DFT results

According to r²SCAN+rVV10, a neutral Co monovacancy ($\mathrm{V_{Co}}$) in tetragonal CoIn$_6$ (space group P4/mmm) (28-atom supercell, In-rich conditions) has a formation energy of 0.2 eV. According to PET-MAD-S 1.6 (machine-learned potential), a neutral Ti-on-W antisite defect ($\mathrm{Ti_{W}}$) in hexagonal TiW$_2$NbSe$_8$ (space group P$\bar{6}$m2) (36 atoms per supercell, pure elements as reference) (remark: doubtful: it includes the strain energy of another functional's geometry) has a formation energy of -1.5 eV. At the GGA-PBEsol level, the neutral O self-interstitial ($\mathrm{O_{i}}$) in trigonal Sr$_2$OsO$_6$ (space group P$\bar{3}$) (27 atoms per supercell, pure elements as reference) shows a formation energy of 1.2 eV. According to r²SCAN-L, a neutral Ca-on-Ta antisite in CaTaNO2 (space group I4/mcm) (40-atom cell, from the pure elements) (remark: doubtful: it includes the strain energy of another functional's geometry) has a formation energy of 6.5 eV. At the HSE level, a neutral P-on-As antisite defect ($\mathrm{P_{As}}$) in tetragonal Ga$_3$PAsSb (space group P$\bar{4}$m2) (24 atoms per supercell, pure elements as reference) (remark: doubtful: it includes the strain energy of another functional's geometry) shows a formation energy of 0.0 eV. At the HSE level, a neutral W monovacancy ($\mathrm{V_{W}}$) in hexagonal tungsten tetraboride (WB$_4$) (space group P6$_3$/mmc) (40-atom supercell, W-rich conditions) (remark: doubtful: it includes the strain energy of another functional's geometry) shows a formation energy of 6.6 eV. According to r²SCAN+rVV10, a neutral Te monovacancy ($\mathrm{V_{Te}}$) in hexagonal MoSeTe (space group P6$_3$mc) (24 atoms per supercell, pure elements as reference) has a formation energy of 2.7 eV. At the optPBE-vdW level, a neutral Sb vacancy (site 4 of 4) in Ga2AsSb (space group P1) (48-atom cell, from the pure elements) (remark: doubtful: it includes the strain energy of another functional's geometry) shows a formation energy of 1.4 eV.